| formula | space group | system | theory | remark | surface energy γ [J m-2] |
|---|---|---|---|---|---|
| gamma-MoC | P-6m2 | (11-20) surface, 8.7 Å film | r2SCAN | doubtful: it includes the strain energy of another functional's geometry | 3.57 |
| GaInTe5 | I-4 | (100) face, 15.9 Å thick | RPBE | doubtful: it includes the strain energy of another functional's geometry | 0.02 |
| PtS2 | Pnnm | (001) face, 5.5 Å thick | SevenNet-0 (machine-learned potential) | - | 0.25 |
| TlSe-type InS2Tl | - | (100) face, 7.7 Å thick | PBEsol | - | 0.20 |
| MoPt2 | Immm | (001) surface, 8.3 Å film | PET-OMat-S (machine-learned potential) | - | 2.11 |
| ZrVSi | P4/nmm | (001) surface, 14.5 Å film | PET-OMat-S (machine-learned potential) | - | 1.64 |
| LiAuAsCl | Pmmn | (010) surface, 7.1 Å film | PBE+D3(BJ) | doubtful: it includes the strain energy of another functional's geometry | 0.70 |
| CuN3Si2 | Cmc21 | (110) face, 14.2 Å thick | PET-MAD-S 1.6 (machine-learned potential) | - | 1.67 |